Computed values

When Cd solute atom at an Ru lattice site, coherent TB on (111), in cubic ruthenium (Ru) [Fm-3m] is calculated with r²SCAN, the Bader charge on Cd at the site closest to the fault plane is 0.26 e, the nearest-neighbor distance of Cd on the site nearest the fault plane is 2.716 Å, the Q_Bader(Cd), far from the fault is 0.25 e, the shortest bond length of Cd in the bulk-like region away from the fault is 2.762 Å and the ΔV_rel at a site remote from the fault plane is 5.6 Å³.